Mg$_3$BN$_3$ in P4/mmm was studied in r2SCAN meta-GGA, where its bulk modulus equals 124 GPa.

Within r2SCAN meta-GGA, Mg$_{14}$ZnAl in P-6m2 is found to have a bulk modulus of 43 GPa.

Within r²SCAN+rVV10, SrRhSn in P4/nmm is found to have a bulk modulus of 57 GPa.

Within r2SCAN meta-GGA, YRuIr in Imma is found to have a bulk modulus of 194 GPa.

Sc$_2$TiTe$_4$ in C2/m was studied in r²SCAN+rVV10, where its bulk modulus equals 49 GPa.

CeMgAg in P-62m was studied in r2SCAN meta-GGA, where its bulk modulus equals 50 GPa.

Within r2SCAN meta-GGA, V$_2$NiGe in P2$_1$/m is found to have a bulk modulus of 164 GPa.

Ta$_3$W in Cmcm was studied in r2SCAN meta-GGA, where its bulk modulus equals 227 GPa.

Within r²SCAN+rVV10, Cs$_2$Au$_2$Se$_3$ in C2/c is found to have a bulk modulus of 17 GPa.

NiRhAl2 in P4/mmm was studied in r2SCAN meta-GGA, where its bulk modulus equals 194 GPa.

Mn5Si in Cmmm was studied in r2SCAN meta-GGA, where its bulk modulus equals 92 GPa.

Tb$_4$ZrAl$_{15}$ in R-3m was studied in r2SCAN meta-GGA, where its bulk modulus equals 86 GPa.

Within r2SCAN meta-GGA, V3Rh2Ir3 in Immm is found to have a bulk modulus of 283 GPa.

Within r2SCAN meta-GGA, Cs$_2$PaF$_7$ in C2/c is found to have a bulk modulus of 35 GPa.

Ba$_2$Zn$_2$SbAsF$_2$ in P4mm was studied in r2SCAN meta-GGA, where its bulk modulus equals 51 GPa.

Mg$_6$ZnFeO$_8$ in Cmmm was studied in r²SCAN+U, where its bulk modulus equals 172 GPa.